Simulation summary

orthorhombic LaScO$_3$ in Pnma, No. 62
functional: PBEsol
self-trapped hole (STH) stabilization energy obtained by solving the polaron equations: 0.32 eV
STH level depth (ab initio polaron equations): 1.22 eV
RMS localisation radius of the STH: 2.3 Å
largest atomic displacement in the hole polaron: 0.12 Å
stabilisation energy for electron self-trapping in the polaron-equation approach: 0.16 eV
ε$_{CBM}$ − ε for the electron polaron eigenvalue ε of the polaron equations: 1.04 eV

pyrochlore La$_2$Sn$_2$O$_7$
functional: PBEsol
self-trapped hole (STH) stabilization energy obtained by solving the polaron equations: 0.41 eV
STH level depth (ab initio polaron equations): 1.43 eV
RMS localisation radius of the STH: 2.0 Å
largest atomic displacement in the hole polaron: 0.16 Å
stabilisation energy for electron self-trapping in the polaron-equation approach: 0.00 eV
ε$_{CBM}$ − ε for the electron polaron eigenvalue ε of the polaron equations: 0.00 eV